Simulation summary

At the r2SCAN meta-GGA level, Y5O4(TeO3)2Br3 (C2/m) shows a ΔE_hull of 0.0 meV per atom, a cohesive energy of the solid of 5.70 eV/atom, a density of 5.24 g/cm3 and a formation enthalpy with spin-orbit coupling of -2.816 eV/atom.